{"compound": "Sr₂BiNiO₆", "space_group": "I4/m, tetragonal", "method": "r²SCAN+U", "√⟨u_c²⟩ of O at 298 K [Å]": 0.101, "root mean square atomic displacement (O, ⊥ c, 298 K) [Å]": 0.094}
{"compound": "MgTiTeO6", "space_group": "P-31c", "method": "r2SCAN", "√⟨u_c²⟩ of O at 298 K [Å]": 0.076, "root mean square atomic displacement (O, ⊥ c, 298 K) [Å]": 0.074}
{"compound": "LaNiF₅", "space_group": "C2/c, monoclinic", "method": "r²SCAN+U", "rms displacement u_rms of La along [100] at T = 298 K [Å]": 0.080, "u_rms(La) along b at 298 K [Å]": 0.088, "√⟨u_c²⟩ of La at 298 K [Å]": 0.085, "rms displacement u_rms of Ni along [100] at T = 298 K [Å]": 0.083, "u_rms(Ni) along b at 298 K [Å]": 0.083, "√⟨u_c²⟩ of Ni at 298 K [Å]": 0.089}
{"compound": "Sr₂TeSe", "space_group": "R-3m, rhombohedral", "method": "r²SCAN+rVV10", "√⟨u_c²⟩ of Sr at 298 K [Å]": 0.103, "root mean square atomic displacement (Sr, ⊥ c, 298 K) [Å]": 0.103, "√⟨u_c²⟩ of Te at 298 K [Å]": 0.099, "root mean square atomic displacement (Te, ⊥ c, 298 K) [Å]": 0.101, "√⟨u_c²⟩ of Se at 298 K [Å]": 0.101, "root mean square atomic displacement (Se, ⊥ c, 298 K) [Å]": 0.100}
{"compound": "beryllium selenide", "space_group": "P4₂/mnm, tetragonal", "method": "r2SCAN", "√⟨u_c²⟩ of Be at 298 K [Å]": 0.091, "root mean square atomic displacement (Be, ⊥ c, 298 K) [Å]": 0.099, "√⟨u_c²⟩ of Se at 298 K [Å]": 0.077, "root mean square atomic displacement (Se, ⊥ c, 298 K) [Å]": 0.084}
{"compound": "Rb₂Si₂S₅", "space_group": "C2/c, monoclinic", "method": "r²SCAN+rVV10", "rms displacement u_rms of Rb along [100] at T = 298 K [Å]": 0.177, "u_rms(Rb) along b at 298 K [Å]": 0.178, "√⟨u_c²⟩ of Rb at 298 K [Å]": 0.162, "rms displacement u_rms of Si along [100] at T = 298 K [Å]": 0.129, "u_rms(Si) along b at 298 K [Å]": 0.127, "√⟨u_c²⟩ of Si at 298 K [Å]": 0.130}
{"compound": "KYSiS₄", "space_group": "P2₁, monoclinic", "method": "r2SCAN", "rms displacement u_rms of K along [100] at T = 298 K [Å]": 0.186, "u_rms(K) along b at 298 K [Å]": 0.185, "√⟨u_c²⟩ of K at 298 K [Å]": 0.135, "rms displacement u_rms of Y along [100] at T = 298 K [Å]": 0.095, "u_rms(Y) along b at 298 K [Å]": 0.106, "√⟨u_c²⟩ of Y at 298 K [Å]": 0.111}
{"compound": "Y₂Co(SO₄)₂(TeO₃)₂", "space_group": "P-1, triclinic", "method": "r²SCAN+U", "rms displacement u_rms of Te along [100] at T = 298 K [Å]": 0.080, "u_rms(Te) along b at 298 K [Å]": 0.086, "√⟨u_c²⟩ of Te at 298 K [Å]": 0.085, "rms displacement u_rms of S along [100] at T = 298 K [Å]": 0.097, "u_rms(S) along b at 298 K [Å]": 0.080, "√⟨u_c²⟩ of S at 298 K [Å]": 0.081}
{"compound": "InSbS", "space_group": "C2/m, monoclinic", "method": "r²SCAN+rVV10", "rms displacement u_rms of In along [100] at T = 298 K [Å]": 0.148, "u_rms(In) along b at 298 K [Å]": 0.121, "√⟨u_c²⟩ of In at 298 K [Å]": 0.123, "rms displacement u_rms of Sb along [100] at T = 298 K [Å]": 0.152, "u_rms(Sb) along b at 298 K [Å]": 0.126, "√⟨u_c²⟩ of Sb at 298 K [Å]": 0.124}
{"compound": "D0a TiCu₃", "method": "r2SCAN", "rms displacement u_rms of Ti along [100] at T = 298 K [Å]": 0.072, "u_rms(Ti) along b at 298 K [Å]": 0.076, "√⟨u_c²⟩ of Ti at 298 K [Å]": 0.078, "rms displacement u_rms of Cu along [100] at T = 298 K [Å]": 0.076, "u_rms(Cu) along b at 298 K [Å]": 0.086, "√⟨u_c²⟩ of Cu at 298 K [Å]": 0.077}
{"compound": "CaLa2Se4", "space_group": "P2/m", "method": "r²SCAN+rVV10", "rms displacement u_rms of Ca along [100] at T = 298 K [Å]": 0.119, "u_rms(Ca) along b at 298 K [Å]": 0.105, "√⟨u_c²⟩ of Ca at 298 K [Å]": 0.096, "rms displacement u_rms of La along [100] at T = 298 K [Å]": 0.089, "u_rms(La) along b at 298 K [Å]": 0.084, "√⟨u_c²⟩ of La at 298 K [Å]": 0.113}
{"compound": "NASICON-type AgHf₂(PO₄)₃", "method": "r2SCAN", "√⟨u_c²⟩ of O at 298 K [Å]": 0.113, "root mean square atomic displacement (O, ⊥ c, 298 K) [Å]": 0.114}
{"compound": "Ga₄Cr₂O₉", "space_group": "P-3c1, trigonal", "method": "r²SCAN+U", "√⟨u_c²⟩ of Ga at 298 K [Å]": 0.061, "root mean square atomic displacement (Ga, ⊥ c, 298 K) [Å]": 0.057, "√⟨u_c²⟩ of Cr at 298 K [Å]": 0.055, "root mean square atomic displacement (Cr, ⊥ c, 298 K) [Å]": 0.051, "√⟨u_c²⟩ of O at 298 K [Å]": 0.067, "root mean square atomic displacement (O, ⊥ c, 298 K) [Å]": 0.062}
{"compound": "YPS", "space_group": "Pnma, orthorhombic", "method": "r2SCAN", "rms displacement u_rms of Y along [100] at T = 298 K [Å]": 0.071, "u_rms(Y) along b at 298 K [Å]": 0.070, "√⟨u_c²⟩ of Y at 298 K [Å]": 0.082, "rms displacement u_rms of P along [100] at T = 298 K [Å]": 0.084, "u_rms(P) along b at 298 K [Å]": 0.082, "√⟨u_c²⟩ of P at 298 K [Å]": 0.081}
{"compound": "Sr2Sn3O8", "space_group": "C2/m", "method": "r2SCAN", "rms displacement u_rms of Sr along [100] at T = 298 K [Å]": 0.075, "u_rms(Sr) along b at 298 K [Å]": 0.079, "√⟨u_c²⟩ of Sr at 298 K [Å]": 0.084, "rms displacement u_rms of Sn along [100] at T = 298 K [Å]": 0.072, "u_rms(Sn) along b at 298 K [Å]": 0.063, "√⟨u_c²⟩ of Sn at 298 K [Å]": 0.062}
{"compound": "NaNbO₂", "space_group": "P6₃/mmc, hexagonal", "method": "r2SCAN", "√⟨u_c²⟩ of Na at 298 K [Å]": 0.077, "root mean square atomic displacement (Na, ⊥ c, 298 K) [Å]": 0.084, "√⟨u_c²⟩ of Nb at 298 K [Å]": 0.048, "root mean square atomic displacement (Nb, ⊥ c, 298 K) [Å]": 0.044, "√⟨u_c²⟩ of O at 298 K [Å]": 0.061, "root mean square atomic displacement (O, ⊥ c, 298 K) [Å]": 0.064}
{"compound": "Ca₃Al₂N₄", "space_group": "Pnna, orthorhombic", "method": "r2SCAN", "rms displacement u_rms of N along [100] at T = 298 K [Å]": 0.084, "u_rms(N) along b at 298 K [Å]": 0.073, "√⟨u_c²⟩ of N at 298 K [Å]": 0.089}
{"compound": "PbLa3VO8", "space_group": "Cmcm", "method": "r2SCAN", "rms displacement u_rms of V along [100] at T = 298 K [Å]": 0.078, "u_rms(V) along b at 298 K [Å]": 0.079, "√⟨u_c²⟩ of V at 298 K [Å]": 0.075, "rms displacement u_rms of O along [100] at T = 298 K [Å]": 0.104, "u_rms(O) along b at 298 K [Å]": 0.104, "√⟨u_c²⟩ of O at 298 K [Å]": 0.099}
{"compound": "Ba₂Ge₂Se₅", "space_group": "Pnma, orthorhombic", "method": "r²SCAN+rVV10", "rms displacement u_rms of Se along [100] at T = 298 K [Å]": 0.117, "u_rms(Se) along b at 298 K [Å]": 0.121, "√⟨u_c²⟩ of Se at 298 K [Å]": 0.123}
{"compound": "BaB2S6", "space_group": "Cmce", "method": "r2SCAN", "rms displacement u_rms of Ba along [100] at T = 298 K [Å]": 0.123, "u_rms(Ba) along b at 298 K [Å]": 0.106, "√⟨u_c²⟩ of Ba at 298 K [Å]": 0.210, "rms displacement u_rms of B along [100] at T = 298 K [Å]": 0.095, "u_rms(B) along b at 298 K [Å]": 0.100, "√⟨u_c²⟩ of B at 298 K [Å]": 0.131}
{"compound": "In₆Se₃S₂", "space_group": "R-3m, rhombohedral", "method": "r²SCAN+rVV10", "√⟨u_c²⟩ of In at 298 K [Å]": 0.147, "root mean square atomic displacement (In, ⊥ c, 298 K) [Å]": 0.131, "√⟨u_c²⟩ of Se at 298 K [Å]": 0.115, "root mean square atomic displacement (Se, ⊥ c, 298 K) [Å]": 0.105, "√⟨u_c²⟩ of S at 298 K [Å]": 0.149, "root mean square atomic displacement (S, ⊥ c, 298 K) [Å]": 0.115}
{"compound": "lithium manganese hydroxysulfate", "space_group": "P2₁/c, monoclinic", "method": "r²SCAN+U", "rms displacement u_rms of Li along [100] at T = 298 K [Å]": 0.132, "u_rms(Li) along b at 298 K [Å]": 0.116, "√⟨u_c²⟩ of Li at 298 K [Å]": 0.135, "rms displacement u_rms of Mn along [100] at T = 298 K [Å]": 0.105, "u_rms(Mn) along b at 298 K [Å]": 0.091, "√⟨u_c²⟩ of Mn at 298 K [Å]": 0.090}
{"compound": "BaLaCuTe₂Se", "space_group": "Cmcm, orthorhombic", "method": "r²SCAN+rVV10", "rms displacement u_rms of Cu along [100] at T = 298 K [Å]": 0.233, "u_rms(Cu) along b at 298 K [Å]": 0.132, "√⟨u_c²⟩ of Cu at 298 K [Å]": 0.119, "rms displacement u_rms of Te along [100] at T = 298 K [Å]": 0.097, "u_rms(Te) along b at 298 K [Å]": 0.098, "√⟨u_c²⟩ of Te at 298 K [Å]": 0.105}
{"compound": "Ca₃SiO", "space_group": "Pnma, orthorhombic", "method": "r2SCAN", "rms displacement u_rms of Ca along [100] at T = 298 K [Å]": 0.112, "u_rms(Ca) along b at 298 K [Å]": 0.109, "√⟨u_c²⟩ of Ca at 298 K [Å]": 0.108, "rms displacement u_rms of Si along [100] at T = 298 K [Å]": 0.096, "u_rms(Si) along b at 298 K [Å]": 0.095, "√⟨u_c²⟩ of Si at 298 K [Å]": 0.095}
{"compound": "Cu2ZnSnS4", "space_group": "I-4", "method": "r2SCAN", "√⟨u_c²⟩ of Cu at 298 K [Å]": 0.123, "root mean square atomic displacement (Cu, ⊥ c, 298 K) [Å]": 0.124, "√⟨u_c²⟩ of Zn at 298 K [Å]": 0.106, "root mean square atomic displacement (Zn, ⊥ c, 298 K) [Å]": 0.108, "√⟨u_c²⟩ of Sn at 298 K [Å]": 0.090, "root mean square atomic displacement (Sn, ⊥ c, 298 K) [Å]": 0.092}
{"compound": "Yb4OCl6", "space_group": "P63mc", "method": "r2SCAN", "√⟨u_c²⟩ of Yb at 298 K [Å]": 0.116, "root mean square atomic displacement (Yb, ⊥ c, 298 K) [Å]": 0.125, "√⟨u_c²⟩ of O at 298 K [Å]": 0.103, "root mean square atomic displacement (O, ⊥ c, 298 K) [Å]": 0.100, "√⟨u_c²⟩ of Cl at 298 K [Å]": 0.127, "root mean square atomic displacement (Cl, ⊥ c, 298 K) [Å]": 0.125}
{"compound": "Ca₃Ga₂N₄", "space_group": "C2/m, monoclinic", "method": "r2SCAN", "rms displacement u_rms of Ca along [100] at T = 298 K [Å]": 0.074, "u_rms(Ca) along b at 298 K [Å]": 0.071, "√⟨u_c²⟩ of Ca at 298 K [Å]": 0.075, "rms displacement u_rms of Ga along [100] at T = 298 K [Å]": 0.072, "u_rms(Ga) along b at 298 K [Å]": 0.070, "√⟨u_c²⟩ of Ga at 298 K [Å]": 0.069}
{"compound": "Cs₄Au₆S₅", "space_group": "P31m, trigonal", "method": "r²SCAN+rVV10", "√⟨u_c²⟩ of Cs at 298 K [Å]": 0.170, "root mean square atomic displacement (Cs, ⊥ c, 298 K) [Å]": 0.186, "√⟨u_c²⟩ of Au at 298 K [Å]": 0.173, "root mean square atomic displacement (Au, ⊥ c, 298 K) [Å]": 0.157, "√⟨u_c²⟩ of S at 298 K [Å]": 0.191, "root mean square atomic displacement (S, ⊥ c, 298 K) [Å]": 0.175}
{"compound": "C2H10CdCl4N2", "space_group": "P21/c", "method": "r²SCAN+rVV10", "rms displacement u_rms of N along [100] at T = 298 K [Å]": 0.150, "u_rms(N) along b at 298 K [Å]": 0.179, "√⟨u_c²⟩ of N at 298 K [Å]": 0.186, "rms displacement u_rms of H along [100] at T = 298 K [Å]": 0.208, "u_rms(H) along b at 298 K [Å]": 0.254, "√⟨u_c²⟩ of H at 298 K [Å]": 0.261}
{"compound": "CaCuGeO₄·H₂O", "space_group": "P2₁/c, monoclinic", "method": "r2SCAN", "rms displacement u_rms of Ca along [100] at T = 298 K [Å]": 0.086, "u_rms(Ca) along b at 298 K [Å]": 0.080, "√⟨u_c²⟩ of Ca at 298 K [Å]": 0.079, "rms displacement u_rms of Cu along [100] at T = 298 K [Å]": 0.083, "u_rms(Cu) along b at 298 K [Å]": 0.075, "√⟨u_c²⟩ of Cu at 298 K [Å]": 0.082}
{"compound": "Zn₂GeSiAs₄", "space_group": "I-42m, tetragonal", "method": "r2SCAN", "√⟨u_c²⟩ of As at 298 K [Å]": 0.085, "root mean square atomic displacement (As, ⊥ c, 298 K) [Å]": 0.087}
{"compound": "Ag2In2GeS6", "space_group": "Cc", "method": "r2SCAN", "rms displacement u_rms of Ag along [100] at T = 298 K [Å]": 0.180, "u_rms(Ag) along b at 298 K [Å]": 0.182, "√⟨u_c²⟩ of Ag at 298 K [Å]": 0.190, "rms displacement u_rms of In along [100] at T = 298 K [Å]": 0.113, "u_rms(In) along b at 298 K [Å]": 0.135, "√⟨u_c²⟩ of In at 298 K [Å]": 0.111}